cerium palladium germanide (CePd5Ge3) (space group Pnma)
functional: r²SCAN
Ce 5d partial density of states at the Fermi level per eV per Ce atom: 0.61
Ce 4f partial density of states at the Fermi level per eV per Ce atom: 0.53
Pd 4d partial density of states at the Fermi level per eV per Pd atom: 0.22
Ge 4s partial density of states at the Fermi level per eV per Ge atom: 0.024
Ge 4p partial density of states at the Fermi level per eV per Ge atom: 0.40